Computed values

InB₄NP₄ (space group R3m), lattice fixed to that of InB₄NAs₄ | DFT (r2SCAN) | softest optical mode frequency at q = 0 (negative if unstable) 86.79 cm^-1
BiAlZn₂O₆ (space group R3), (112̄0) plane strained biaxially by -2% | DFT (PBEsol) | softest optical mode frequency at q = 0 (negative if unstable) 124.5 cm^-1
AlGaScN₃ (space group I4mm), under 7.5 GPa | DFT (r2SCAN) | softest optical mode frequency at q = 0 (negative if unstable) 156.1 cm^-1 | direction-averaged lattice contribution to the thermal conductivity at 300 K 8.323 W/(m·K) | lattice thermal conductivity perpendicular to the c axis at 300 K 9.442 W/(m·K) | κL along the c axis at 300 K 6.083 W/(m·K) | mean κ_lat of the monoisotopic crystal at T = 300 K 8.340 W/(m·K)
RuB (space group P63/mmc) | HSEsol | softest optical mode frequency at q = 0 (negative if unstable) 195.1 cm^-1
Al2TeSe4 (space group I4/m) | DFT (PBEsol) | softest optical mode frequency at q = 0 (negative if unstable) 92.72 cm^-1 | mean high-frequency relative permittivity 9.591 | direction-averaged lattice contribution to the thermal conductivity at 300 K 4.399 W/(m·K) | lattice thermal conductivity perpendicular to the c axis at 300 K 3.802 W/(m·K) | κL along the c axis at 300 K 5.595 W/(m·K) | mean κ_lat of the monoisotopic crystal at T = 300 K 4.520 W/(m·K)
Sn₂CdSe₂Te (space group P3m1) | PET-OMAD-S (machine-learned potential) | softest optical mode frequency at q = 0 (negative if unstable) 53.92 cm^-1
1T-PtSe2 (space group P-3m1), +1.5% uniaxial strain along [11-20] | vdW-DF2 | softest optical mode frequency at q = 0 (negative if unstable) 137.2 cm^-1
SnGdN (space group P4/nmm), under 2 GPa | hybrid DFT (HSE06) | softest optical mode frequency at q = 0 (negative if unstable) 27.19 cm^-1
beta′-molybdic oxide (space group P2₁/c), (001) plane strained biaxially by +2% | DFT (r2SCAN) | softest optical mode frequency at q = 0 (negative if unstable) 24.54 cm^-1 | mean high-frequency relative permittivity 5.255 | n_avg (long-wavelength limit, mean over directions) 2.292 [experimental value: unstrained MoO3 (Pnma): electronic permittivity = 5.31, refractive index = 2.3]
TlK₂Cl₃ (space group Immm), under biaxial strain of +1.5% in the (100) plane, other dimensions fixed | DFT (LDA) | softest optical mode frequency at q = 0 (negative if unstable) 52.74 cm^-1
InCaBr₃ (space group Cmcm) | DFT (r2SCAN) | softest optical mode frequency at q = 0 (negative if unstable) 17.93 cm^-1 | mean high-frequency relative permittivity 3.916 | n_avg (long-wavelength limit, mean over directions) 1.979
Zn₂Pd₂La₄BC (space group I4/mmm), +2.4% strain applied along the [100] axis | DFT (PBEsol) | softest optical mode frequency at q = 0 (negative if unstable) -30.43 cm^-1
SrCoF6 (space group R-3m), +1.5% uniaxial strain along [1-100] | PET-OMat-S (machine-learned potential) | softest optical mode frequency at q = 0 (negative if unstable) -52.24 cm^-1
Ba4RhAsBrCl (space group P2/m) | DFT (r2SCAN) | softest optical mode frequency at q = 0 (negative if unstable) 26.50 cm^-1
CaGeO3 perovskite (space group Pnma), -0.5% uniaxial strain along [001] | DFT (r2SCAN) | softest optical mode frequency at q = 0 (negative if unstable) 151.0 cm^-1 | mean high-frequency relative permittivity 4.069 | n_avg (long-wavelength limit, mean over directions) 2.017
1T-vanadium(IV) telluride (space group P3̄m1), +2.25% [11̄00]/[112̄0] shear strain | rVV10 | softest optical mode frequency at q = 0 (negative if unstable) 97.57 cm^-1